compound, system, functional, remark, ¹H isotropic hyperfine coupling constant [MHz], ¹H hyperfine interaction along the principal axis of weakest coupling [MHz], principal ¹H hyperfine coupling constant of intermediate magnitude [MHz], A_max(¹H) (hyperfine principal value of largest magnitude) [MHz]
amorphous InGaZnO4 of low density (5.24 g/cm³), "H atom (neighbours Zn at 1.57 Å (which has 2 O), In at 2.08 Å (4 O); nearest O at 2.75 and 2.81 Å) at an O vacancy holding one H (charge 0; as H on metal; the missing O was bonded to 1 In and 2 Zn; nearest metals Zn at 1.8 Å, In at 1.9 Å, Zn at 2.1 Å, Zn at 2.5 Å and Zn at 3.2 Å)", LAK on r2SCAN geometries, not checked against measurements; a learned potential made the glass; this form is never the stable one in HSE06, 4.1, 3.3, 3.6, 5.4
amorphous Ga-Zn-O with Ga:Zn = 5:1, "H atom (neighbours Zn at 1.83 Å (which has 4 O); nearest O at 2.27 and 2.40 Å) with the most spin in its sphere at interstitial H (charge 0; as H on metal; nearest metals Zn at 1.8 Å, Zn at 2.3 Å, Ga at 2.5 Å, Ga at 2.9 Å and Ga at 3.1 Å)", r2SCAN, a learned potential made the glass; this form is never the stable one in HSE06, 1167, 1164, 1168, 1170